First-principles data

When the (10-11) AgIn<sub>12</sub>Bi<sub>6</sub> surface (space group R-3, No. 148) (16.2 Å film) is calculated with DFT (PBEsol), the film thickness t from the outermost nuclear positions is 15.21 angstrom.

We ran hybrid DFT (HSE06) on the (110) calcium nitride hydride surface (space group Fd-3m, No. 227) (8.8 Å film) and found that its film thickness t from the outermost nuclear positions is 6.946 angstrom and its closest atom–atom distance is 2.202 angstrom.

When the (110) Ag<sub>2</sub>HgGeSe<sub>2</sub>Te<sub>2</sub> surface (space group Fmm2, No. 42) (12.3 Å film) is calculated with DFT (r2SCAN) (remark: doubtful: the cells may differ in a second way, such as a distortion that only some of them made, so their differences needn't come from the stated change), the film thickness t from the outermost nuclear positions is 13.04 angstrom.

When the (100) K<sub>2</sub>CdSbH surface (space group P2<sub>1</sub>/m, No. 11) (14.1 Å film) is calculated with hybrid DFT (HSE06), the film thickness t from the outermost nuclear positions is 12.50 angstrom and the closest atom–atom distance is 1.906 angstrom.

We ran hybrid DFT (HSE06) on the (100) KPdH surface (space group Cmcm, No. 63) (8.2 Å film) and found that its film thickness t from the outermost nuclear positions is 5.453 angstrom and its closest atom–atom distance is 1.720 angstrom.

When the (11-20) Na<sub>5</sub>HCl<sub>4</sub> surface (space group R-3m, No. 166) (7.8 Å film) is calculated with hybrid DFT (HSE06), the film thickness t from the outermost nuclear positions is 6.109 angstrom and the closest atom–atom distance is 2.240 angstrom.

When the (111) surface of Sr2RuH6 (space group Fm-3m) (13.0 Å film) is calculated with hybrid DFT (HSE06), the film thickness t from the outermost nuclear positions is 10.75 angstrom and the closest atom–atom distance is 1.716 angstrom.

We ran DFT (PBEsol) on the (010) Pt<sub>3</sub>SSe<sub>3</sub>Te<sub>2</sub> surface (space group Cm, No. 8) (5.8 Å film) (remark: doubtful: the cell's symmetry or starting geometry may have kept it from a lower structure) and found that its film thickness t from the outermost nuclear positions is 4.387 angstrom.

We ran hybrid DFT (HSE06) on the (010) surface of Rb2HOBr (space group P21/m) (8.8 Å film) and found that its film thickness t from the outermost nuclear positions is 7.951 angstrom and its closest atom–atom distance is 0.958 angstrom.

When the (100) Fe<sub>3</sub>PtNi<sub>3</sub> surface (space group I4mm, No. 107) (3.8 Å film) is calculated with DFT (r2SCAN) (remark: doubtful: the cell's symmetry or starting geometry may have kept it from a lower structure), the film thickness t from the outermost nuclear positions is 3.557 angstrom.

When the (11-20) surface of SrHOI (space group P63mc) (10.5 Å film) is calculated with hybrid DFT (HSE06), the film thickness t from the outermost nuclear positions is 9.731 angstrom and the closest atom–atom distance is 0.960 angstrom.

When the (100) rubidium hydrosulfide surface (space group Cmcm, No. 63) (12.2 Å film) is calculated with hybrid DFT (HSE06), the film thickness t from the outermost nuclear positions is 11.68 angstrom and the closest atom–atom distance is 1.336 angstrom.

We ran DFT (r2SCAN) on the (100) surface of La2Al2Ge (space group Cmcm) (4.1 Å film) (remark: doubtful: the cells may differ in a second way, such as a distortion that only some of them made, so their differences needn't come from the stated change) and found that its film thickness t from the outermost nuclear positions is 2.699 angstrom.

We ran DFT (r2SCAN) on the (11-20) AgF<sub>2</sub>H surface (space group R-3m, No. 166) (7.4 Å film) and found that its film thickness t from the outermost nuclear positions is 5.544 angstrom and its closest atom–atom distance is 1.137 angstrom.

We ran hybrid DFT (HSE06) on the (100) Rb<sub>2</sub>PdH<sub>4</sub> surface (space group I4/mmm, No. 139) (6.0 Å film) and found that its film thickness t from the outermost nuclear positions is 4.790 angstrom and its closest atom–atom distance is 1.625 angstrom.

We ran hybrid DFT (HSE06) on the (100) H<sub>2</sub>MnOCl<sub>2</sub> surface (space group Pnma, No. 62) (8.9 Å film) and found that its film thickness t from the outermost nuclear positions is 8.774 angstrom and its closest atom–atom distance is 0.957 angstrom.

We ran hybrid DFT (HSE06) on the (110) surface of Na2LiRhH6 (space group Fm-3m) (10.2 Å film) and found that its film thickness t from the outermost nuclear positions is 9.921 angstrom and its closest atom–atom distance is 1.610 angstrom.

When the (001) Au<sub>5</sub>Ag<sub>2</sub>In<sub>3</sub> surface (space group C2/c, No. 15) (10.3 Å film) is calculated with DFT (r2SCAN), the film thickness t from the outermost nuclear positions is 8.993 angstrom.

We ran hybrid DFT (HSE06) on the (110) NH<sub>4</sub>At surface (space group P-43m, No. 215) (12.3 Å film) and found that its film thickness t from the outermost nuclear positions is 10.77 angstrom and its closest atom–atom distance is 1.017 angstrom.

We ran hybrid DFT (HSE06) on the RbK2H2F(110) surface (space group #139) (thickness t = 8.4 Å) and found that its film thickness t from the outermost nuclear positions is 5.714 angstrom and its closest atom–atom distance is 2.771 angstrom.

We ran hybrid DFT (HSE06) on the (010) LuHOSe surface (space group P2<sub>1</sub>/m, No. 11) (3.9 Å film) and found that its film thickness t from the outermost nuclear positions is 4.195 angstrom and its closest atom–atom distance is 0.959 angstrom.

We ran hybrid DFT (HSE06) on the (100) Na<sub>2</sub>PdH<sub>4</sub> surface (space group I4/mmm, No. 139) (13.1 Å film) and found that its film thickness t from the outermost nuclear positions is 12.69 angstrom and its closest atom–atom distance is 1.627 angstrom.

We ran hybrid DFT (HSE06) on the (001) surface of CsBH4 (space group F-43m) (10.8 Å film) and found that its film thickness t from the outermost nuclear positions is 8.753 angstrom and its closest atom–atom distance is 1.227 angstrom.

We ran DFT (PBEsol) on the (101) CrPt surface (space group P4/mmm, No. 123) (8.7 Å film) (remark: not the ground state; doubtful) and found that its film thickness t from the outermost nuclear positions is 6.515 angstrom.